DFT results

r²SCAN+rVV10 predicts that Cu$_{3}$In$_{3}$Te$_{4}$I$_{4}$ in P$\bar{4}$ has a highest hole effective mass in any crystal direction of 2.33 m_0, an energy separation between the highest and second-highest valence bands at the VBM k-point of 0.00 eV, a minimum interband spacing to the next-higher band over near-edge electron states of 0.40 eV and a smallest energy separation to the next band among states near the valence band maximum of 0.00 eV.
r²SCAN+rVV10 gives NaCaSb in Pnma a highest hole effective mass in any crystal direction of 1.08 m_0, an energy separation between the highest and second-highest valence bands at the VBM k-point of 0.04 eV, a minimum interband spacing to the next-higher band over near-edge electron states of 0.00 eV, a smallest energy separation to the next band among states near the valence band maximum of 0.00 eV and an average effective mass of the heavier carrier of 0.70 m_0.